Computed values

When interstitial Mn in Hf [P63/mmc] is calculated with DFT-r2SCAN (remark: not checked against measurements), the Mn defect formation energy (reference: elemental bulk Mn) is 2.33 eV.

We ran r2SCAN+rVV10 on one Ar atom in Y₂Si₂O₇ (amorphous) (most stable site in a single supercell, center 2.48 Å from the nearest unperturbed host atom, shortest guest–host distance d(Ar–O) = 2.78 Å) (remark: not checked against measurements; a learned potential made the glass) and found that its solution energy (relative to the free gas, negative if bound) is 0.45 eV and its zero-point energy correction to the solution energy is 0.03 eV.

We ran DFT-r2SCAN on amorphous HfO₂ with one added W atom (charge state +1, EF at midgap, averaged over the lowest-energy site of each cell) (remark: not checked against measurements; a learned potential made the glass; an electronic state is unsure; the glass settled further in some cells) and found that its formation energy in the W-rich limit (bulk W reference) is 3.61 eV and its E_sol (ref. free W atom) is -4.32 eV.

We ran optB86b-vdW on r2SCAN geometries on a Cr-for-Al substitution in Ni₂Al₃ [P3̄m1] (energetically preferred site among the inequivalent ones) (remark: not checked against measurements) and found that its defect formation energy of dissolved Cr, chemical potentials fixed by bulk Cr and bulk Al is 2.13 eV.

When a Co-for-Ni substitution in nickel disilicide (NiSi₂) [Fm3̄m] is calculated with optB86b-vdW on r2SCAN geometries (remark: not checked against measurements), the defect formation energy of dissolved Co, chemical potentials fixed by bulk Co and bulk Ni is -0.65 eV.

When one triplet O2 molecule in Al₃O₃N (amorphous) (most stable site in a single supercell, center 1.72 Å from the nearest unperturbed host atom, shortest guest–host distance d(O–Al) = 1.98 Å) is calculated with PBE0-D3(BJ) on r2SCAN+rVV10 geometries (remark: not checked against measurements; a learned potential made the glass; bonds of the glass change; the search can miss sites where the gas takes an electron or reacts; the gas is partly an ion, which semilocal DFT favours; some of the gas's spin passes to the glass), the solution energy (relative to the free gas, negative if bound) is 2.24 eV.

We ran RPBE on r2SCAN geometries on a substitutional Be dopant in rhenium (Re) [P6₃/mmc] (remark: not checked against measurements) and found that its Be defect formation energy (reference: elemental bulk Be) is 0.67 eV.

When a Sn-for-Mo substitution in Mo₃Al [Pm3̄n] (chemical potentials bounded by the elemental phases or spontaneous vacancy formation, competing compounds not considered) is calculated with PBEsol on r2SCAN geometries (remark: not checked against measurements), the dissolution energy of Sn from bulk Sn (Mo-rich) is 2.18 eV and the dissolution energy of Sn from bulk Sn (Al-rich) is 1.86 eV.